Computed values

| crystal | symmetry | method | result |
|---|---|---|---|
| K2AgAs | Cmcm | r2SCAN+rVV10 | avg. on-site spring constant k of K 28 N/m; avg. on-site spring constant k of Ag 76 N/m; avg. on-site spring constant k of As 89 N/m |
| monoclinic RuSi | C2/m, #12 | r²SCAN | avg. on-site spring constant k of Ru 236 N/m; avg. on-site spring constant k of Si 157 N/m |
| monoclinic GaCuBa2S4 | P21/m, #11 | r²SCAN | avg. on-site spring constant k of Ba 69 N/m; avg. on-site spring constant k of Cu 47 N/m; avg. on-site spring constant k of Ga 168 N/m; avg. on-site spring constant k of S 102 N/m |
| cubic GeSi64 | P-43m, #215 | r²SCAN | avg. on-site spring constant k of Ge 71 N/m; avg. on-site spring constant k of Si 208 N/m |